Simulation summary

Formula	System	Method	ν_harm [cm-1]	Harmonic vibrational frequency (64-site supercell, single k-point) [cm-1]	¹⁸O-labelled mode wavenumber in the harmonic approximation (label replacing the ¹⁶O of the defect) [cm-1]
Si	O-S pair (O_i–S_Si), charge +1, C1 symmetry, local vibrational mode: the 2nd highest of 2, mainly a stretch of Si-O	r2SCAN meta-GGA	643	648	639